Simulation summary

| formula | space group | theory | theoretical band gap [eV] |
|---|---|---|---|
| CsRbAt2 | No. 141 | HSE06 | 3.95 |